r2SCAN+rVV10//rev-vdW-DF2 gives the reaction NH3* → NH2* + H* on Mo(110) precovered with 5.3 Cl per nm² (1.12 nm² cell) (remark: the same calculation in rev-vdW-DF2 missed its lab check on clean surfaces' barriers; the layer rearranges into a higher form than its reference, and a lower one may exist; any barrier to entering the layer is left out) an energy of the transition state relative to the gas-phase reactant of -0.01 eV. rev-vdW-DF2 predicts that the reaction Ru(EtCp)(dmpd)* → Ru(CH3C(CH)CHC(CH2)CH3)(EtCp)* + H* on Ru(0001) precovered with 5.0 H per nm² (1.59 nm² cell, dmpd: 2,4-dimethylpentadienyl) (remark: this method missed its lab check on clean surfaces' barriers; the search may have missed a lower arrangement of the layer; any barrier to entering the layer is left out) has an energy of the transition state relative to the gas-phase reactant of -0.99 eV.